harmonic transition-state theory on optB88-vdW//rev-vdW-DF2 gives the reaction Al(N(CH3)2)2Cl* → Al(N(CH3)2)2* + Cl* on Al-terminated θ-CuAl2(001) (remark: the same calculation in rev-vdW-DF2 missed its lab check on barriers) a log10 of the forward rate constant in s⁻¹ at 200 °C of 5.5, a log10 of the forward rate constant in s⁻¹ at 300 °C of 7.0, a log10 of the forward rate constant in s⁻¹ at 400 °C of 8.1, a log10 of the reverse reaction rate per site in s⁻¹ at unit coverages and 300 °C of 9.6 and a log10 of the fraction of gas-phase collisions with the surface that lead to reaction at 300 °C of 0.0. harmonic transition-state theory on r2SCAN+rVV10//rev-vdW-DF2 gives MoOCl4* + SiCl3* → MoOCl3* + SiCl4* on tetragonal MoSi2(112) (Si termination) (remark: the same calculation in rev-vdW-DF2 missed its lab check on barriers; the surface itself rearranges; a lower path, on which other bonds change too, may exist; a much lower path may exist; further bonds break past the saddle) a log₁₀(k1/s⁻¹), forward step, per site with θ = 1 for each adsorbed reactant, T = 200 °C of -11.7, a log₁₀(k1/s⁻¹), forward step, per site with θ = 1 for each adsorbed reactant, T = 300 °C of -7.4 and a log₁₀(k1/s⁻¹), forward step, per site with θ = 1 for each adsorbed reactant, T = 400 °C of -4.3. harmonic transition-state theory on optB88-vdW//rev-vdW-DF2 gives the formation of NH2* and HF* from NH3* and F* on the Si-terminated (011) facet of MnP-type RhSi (b < a < c setting) (remark: the same calculation in rev-vdW-DF2 missed its lab check on barriers; the saddle is mainly another motion than the bond's breaking) a log₁₀(k1/s⁻¹), forward step, per site with θ = 1 for each adsorbed reactant, T = 200 °C of -1.6, a log₁₀(k1/s⁻¹), forward step, per site with θ = 1 for each adsorbed reactant, T = 300 °C of 0.8, a log₁₀(k1/s⁻¹), forward step, per site with θ = 1 for each adsorbed reactant, T = 400 °C of 2.5 and a log10 of the reverse reaction rate per site in s⁻¹ at unit coverages and 300 °C of 11.9. harmonic transition-state theory on r2SCAN+rVV10//rev-vdW-DF2 gives the elementary step H2* + Br* → HBr* + H* on Al3Ti(110) with Al termination (remark: the same calculation in rev-vdW-DF2 missed its lab check on barriers; DFT didn't follow the whole path) a log₁₀(k1/s⁻¹), forward step, per site with θ = 1 for each adsorbed reactant, T = 200 °C of -3.9, a log₁₀(k1/s⁻¹), forward step, per site with θ = 1 for each adsorbed reactant, T = 300 °C of -1.6, a log₁₀(k1/s⁻¹), forward step, per site with θ = 1 for each adsorbed reactant, T = 400 °C of 0.0 and a log10 of the reverse reaction rate per site in s⁻¹ at unit coverages and 300 °C of 11.4. harmonic transition-state theory on rev-vdW-DF2 predicts that the reaction Ru(cymene)(tmm)* + O* → Ru(cyclo[C(CH(CH3)2)CHCHC(CH2)CHCH])(tmm)* + OH* on Ru(0001) (cymene: p-cymene, tmm: trimethylenemethane) (remark: this method missed its lab check on barriers) has a log₁₀(k1/s⁻¹), forward step, per site with θ = 1 for each adsorbed reactant, T = 200 °C of -1.0, a log₁₀(k1/s⁻¹), forward step, per site with θ = 1 for each adsorbed reactant, T = 300 °C of 1.4, a log₁₀(k1/s⁻¹), forward step, per site with θ = 1 for each adsorbed reactant, T = 400 °C of 3.1 and a log10 of the reverse reaction rate per site in s⁻¹ at unit coverages and 300 °C of -21.8. harmonic transition-state theory on rev-vdW-DF2 gives the reaction TiCpCl3* → Ti(cyclo[CCHCHCHCH])Cl3* + H* on Si-terminated C54-TiSi2(111) precovered with 8.8 Cl per nm² (surface cell area 1.36 nm²) (remark: this method missed its lab check on clean surfaces' barriers; the surface itself rearranges; the layer rearranges into a lower form than its reference; the barrier may be too high, as the path starts above the reactants' lowest state; counts from the reactant's rearranged layer; the top may be too high, as its layer is in a higher form than the reactant's; the search may have missed a lower arrangement of the layer; may include a further rebuilding of the surface; may be too fast, as any rise to the separated fragments isn't counted) a log10 of the forward rate constant in s⁻¹ at 200 °C of -12.7, a log10 of the forward rate constant in s⁻¹ at 300 °C of -8.3 and a log10 of the forward rate constant in s⁻¹ at 400 °C of -5.2. harmonic transition-state theory on r2SCAN+rVV10//rev-vdW-DF2 predicts that the elementary step Al(CH3)BrCl* → Al(CH3)Br* + Cl* on the Al-terminated (110) surface of γ-TiAl (remark: the same calculation in rev-vdW-DF2 missed its lab check on barriers; the slab's lower magnetic state isn't used) has a log10 of the forward rate constant in s⁻¹ at 200 °C of 10.1, a log10 of the forward rate constant in s⁻¹ at 300 °C of 10.5, a log10 of the forward rate constant in s⁻¹ at 400 °C of 10.9, a log10 of the reverse reaction rate per site in s⁻¹ at unit coverages and 300 °C of 12.0 and a log10 of the fraction of gas-phase collisions with the surface that lead to reaction at 300 °C of 0.0. harmonic transition-state theory on RPBE//rev-vdW-DF2 predicts that AlHF* → AlH* + F* on the Al-terminated Al3Ta(110) surface has a log10 of the forward rate constant in s⁻¹ at 200 °C of 7.1, a log10 of the forward rate constant in s⁻¹ at 300 °C of 8.2, a log10 of the forward rate constant in s⁻¹ at 400 °C of 8.9 and a log10 of the reverse reaction rate per site in s⁻¹ at unit coverages and 300 °C of 12.9. harmonic transition-state theory on rev-vdW-DF2 gives the elementary step CCHCHCHC* → CCHCHCC* + H* at the Al/Ir-terminated (110) surface of IrAl (remark: this method missed its lab check on barriers) a log10 of the forward rate constant in s⁻¹ at 200 °C of -6.2, a log10 of the forward rate constant in s⁻¹ at 300 °C of -2.8, a log10 of the forward rate constant in s⁻¹ at 400 °C of -0.4 and a log10 of the reverse reaction rate per site in s⁻¹ at unit coverages and 300 °C of 1.3. harmonic transition-state theory on r2SCAN+rVV10//rev-vdW-DF2 predicts that the reaction CH3CH(CH3)N* → CH3C(CH3)N* + H* on Ni(111) (remark: the same calculation in rev-vdW-DF2 missed its lab check on barriers) has a log10 of the forward rate constant in s⁻¹ at 200 °C of 7.8, a log10 of the forward rate constant in s⁻¹ at 300 °C of 8.8, a log10 of the forward rate constant in s⁻¹ at 400 °C of 9.4 and a log10 of the reverse reaction rate per site in s⁻¹ at unit coverages and 300 °C of 5.5. harmonic transition-state theory on RPBE//rev-vdW-DF2 gives the reaction Ir(C2H4)2(Cp)* → Ir(C2H4)(Cp)* + C2H4* on Ir(211) (remark: it probably has a faster way to split) a log10 of the forward rate constant in s⁻¹ at 200 °C of 13.0, a log10 of the forward rate constant in s⁻¹ at 300 °C of 13.1, a log10 of the forward rate constant in s⁻¹ at 400 °C of 13.1, a log10 of the reverse reaction rate per site in s⁻¹ at unit coverages and 300 °C of -6.1 and a log10 of the fraction of gas-phase collisions with the surface that lead to reaction at 300 °C of 0.0. harmonic transition-state theory on rev-vdW-DF2 gives the reaction HI* + O* → OH* + I* on W(110) (remark: this method missed its lab check on barriers) a log₁₀(k1/s⁻¹), forward step, per site with θ = 1 for each adsorbed reactant, T = 200 °C of 11.1, a log₁₀(k1/s⁻¹), forward step, per site with θ = 1 for each adsorbed reactant, T = 300 °C of 11.4, a log₁₀(k1/s⁻¹), forward step, per site with θ = 1 for each adsorbed reactant, T = 400 °C of 11.6 and a log10 of the reverse reaction rate per site in s⁻¹ at unit coverages and 300 °C of 3.0.